DFT results

| Compound | Space group | System | Theory | Remark | Result |
|---|---|---|---|---|---|
| V11Pt | Immm, orthorhombic | (001) facet, 18.7 Å film | r²SCAN | - | density of electronic states g(E) within roughly 0.2 eV on either side of the Fermi level 1.097 states/eV per atom |
| K2Cd3SnP4 | Cm, monoclinic | - | PBEsol | - | formation energy from the elements -0.27 eV/atom |
| iridium(IV) oxide (IrO2) | Pa-3, cubic | Ir-site Cd, 6.25% Cd | r²SCAN | - | cell parameter a 4.906 Å; average distance from the impurity site to the 6 nearest atoms 2.174 Å; change in cell volume per atom 1.538 % |
| CoPdSn2 | P-3m1, trigonal | (10-10) facet, 3.4 Å film | PBEsol | - | workfunction 4.41 eV |
| MgZrCo4 | F-43m, cubic | Mg-site Sn, 1 in 4 | SCAN+rVV10 | - | density of electronic states g(E) within roughly 0.4 eV on either side of the Fermi level 0.789 states/eV per atom; electron spin polarization in an energy window around E_F -39.75 %; net μ_spin per cell 20.21 Bohr magnetons; maximum site-projected spin moment 1.571 Bohr magnetons |
| Zr3Ti3CoSe2 | P-62m, hexagonal | - | PBEsol | - | formation energy from the elements -0.83 eV/atom |
| dizirconium silicide (Zr2Si) | P31m, trigonal | Si-site Ga (site 1 of 2), 1 in 9 | LDA | - | density of electronic states g(E) within roughly 0.4 eV on either side of the Fermi level 0.887 states/eV per atom |
| Ba3Au2In7 | C2/m, monoclinic | neutral Ba monovacancy (20-fold site), 36-atom cell, from the pure elements | PBEsol | - | energy of formation 3.30 eV |
| K4RhO5 | I4, tetragonal | neutral Cu interstitial defect, 30-atom cell | DD-PBE0 | doubtful | calculated widest band gap in the vicinity of the Fermi level 1.603 eV |
| LaCoC | P4_2/mmc, tetragonal | neutral C monovacancy, 24-atom cell | PBEsol | - | electron spin polarization in an energy window around E_F -5.44 %; net μ_spin per cell 1.481 Bohr magnetons; maximum site-projected spin moment 0.398 Bohr magnetons |
| BeCdZnTe3 | P3m1, trigonal | (11-20) facet, 8.5 Å film | HSE12 | - | calculated smallest valence-to-conduction band gap at the same k-point 2.992 eV |
| MgLa4Ru | F-43m | Pt substituting for Ru, 1 in 4 | HSE06 | - | calculated energy separation between the highest filled and lowest empty states 0.000 eV |